First-principles data

When ZrNb3C2P2 [P3m1, No. 156] is calculated with r2SCAN meta-GGA (remark: without LO-TO splitting), the highest phonon wavenumber at q = 0 (without LO–TO splitting) is 588 cm⁻¹. When PdHgS2 [P3m1] (on the lattice of PtHgS2) is calculated with GW (G₀W₀@HSE06), the calculated E_g^dir is 1.392 eV. We ran r2SCAN meta-GGA on RbNaH2I4 [I222] (remark: doubtful) and found that its electron effective mass m* is 0.34 m₀. When wurtzite InP [P63mc] (-0.8% biaxial strain in the (11-20) plane) is calculated with PBEsol on HSE06 bands + SOC, the spherically averaged electron mobility μ_n (300 K) is 3524 cm² V⁻¹ s⁻¹, the directionally averaged electron mobility in the plane of the applied strain at T = 300 K is 3582 cm² V⁻¹ s⁻¹, the μ_e,⊥(300 K) along the strain-plane normal is 3408 cm² V⁻¹ s⁻¹, the Tr(μ_h)/3 at T = 300 K is 196.7 cm² V⁻¹ s⁻¹, the hole mobility at 300 K averaged over directions in the strained plane is 234.1 cm² V⁻¹ s⁻¹ and the hole mobility perpendicular to the strained plane at 300 K is 122.0 cm² V⁻¹ s⁻¹. In the lab, InP (phase not stated) shows a hole mobility of 150 cm²/(V s) (high-purity, undoped). In the lab, unstrained InP (sphalerite, F-43m) shows an electron mobility of 4600 cm²/(V s) (298 K). We ran r2SCAN+SOC on TiTa2C2 [Immm, No. 71] and found that its ΔE_f is -0.77 eV atom⁻¹. We ran GGA-PBEsol on HfNbSi4C6 [Cm, No. 8] and found that its DOS within ~0.4 eV of E_F is 0.298 states/eV per atom. We ran r2SCAN meta-GGA on Cs2VI3F [Immm] (remark: without LO-TO splitting) and found that its highest phonon wavenumber at q = 0 (without LO–TO splitting) is 253 cm⁻¹. When Lu3RhNi2 [P4/mmm] is calculated with r2SCAN meta-GGA, the atomic volume is 17.9 A^3/atom. When TiRu2CN2 [Cm, No. 8] is calculated with r2SCAN meta-GGA, the calculated bandgap is 0.00 eV. We ran SevenNet-l3i5 (machine-learned potential) on Pb2Sn3HgS6 [Cm, No. 8] and found that its B_0 is 29 GPa. We ran PBEsol+D3(BJ) on Ca3BPO3 [P63/mmc, No. 194] and found that its B_0 is 76 GPa. We ran MS2 on MgAuAl4 [C2/m, No. 12] and found that its DOS within ~0.2 eV of E_F is 0.349 states/eV per atom.